DFT results

Compound, Symmetry, Theory, ΔHf [eV atom⁻¹]
Au-Zn-Ga compound AuZn2Ga, R3m, r2SCAN, -0.1